Calculated properties

formula  symmetry  functional  remark  ΔE_f [eV/atom]
KEuHfMoO6  F-43m  DFT-PBEsol  -  -2.72
TbCoSn  Pnma  DFT-PBE  -  -0.48
Ge2Al2O5  P-3m1  DFT (LDA)  doubtful: it includes the strain energy of another functional's geometry  -2.14
WVS2Se2  P3m1  PBE+D3(BJ)  -  -0.80
Na2MgGeO4  Pmm2  SCAN  doubtful: it includes the strain energy of another functional's geometry  -2.07
Li2Pt4BiAsO8  P4mm  DFT-r2SCAN  doubtful: it includes the strain energy of another functional's geometry  -1.12
Ga3AlSb4  P3m1  DFT-r2SCAN  -  -0.22
ScInN2  P4/mmm  MACE-MPA-0 (machine-learned potential)  -  -0.80
Hf3SnO8  Amm2  DFT-PBE  -  -3.00
Sr2HfTaO6  I4/m  MACE-MPA-0 (machine-learned potential)  -  -3.27
Ag3Cu2NiPb2  Amm2  DFT (LDA)  doubtful: it includes the strain energy of another functional's geometry  0.19
NiFe  Pm-3m  DFT-PBEsol  -  0.10
Mg2InAl3O8  Cm  DFT-PBEsol  -  -2.71
Li2SnWS6  R3  rSCAN  doubtful: it includes the strain energy of another functional's geometry  -0.75
Pd5CuSn2  Pmm2  DFT-PBE  doubtful: it includes the strain energy of another functional's geometry  -0.41
Tm2Co3Si5  Ibam  DFT-PBE  -  -0.77